Calculated properties

crystal & case & functional & remark & reaction energy at infinite separation of the adsorbed species [eV] \\
\hline
reaction tmm* → CH2C(CH)CH2* + H* on Ru(10-15) & tmm: trimethylenemethane & optB88-vdW//rev-vdW-DF2 & not checked against measurements & -0.13 \\
the reaction MoO(OH)* → MoO* + OH* on Mo(110) & - & rev-vdW-DF2 & this method puts whole depositions too far uphill & 0.18 \\